Computed values

- Au4Sn2Sb in P21/m: r2SCAN meta-GGA formation energy 0.0 eV/atom
- La3Ni2Ge3 in Cmcm: r2SCAN meta-GGA mean Bader charge (La) 1.47 e, mean Bader charge (Ni) -0.60 e, mean Bader charge (Ge) -1.06 e
- SnNbF$_{7}$ in P2$_{1}$/m, #11: GW (G0W0@r2SCAN) theoretical band gap 6.0 eV
- Li$_{2}$MnI$_{4}$ in I-42m, #121: r2SCAN+U+rVV10 quadrupole coupling size (Mn) 15.3 MHz, highest NQR line (Mn) 4.58 MHz, field gradient Vzz (I) 17.0 ×10²¹ V/m², field gradient's asymmetry (I) 0.99, quadrupole coupling size (I) 283 MHz, highest NQR line (I) 74.9 MHz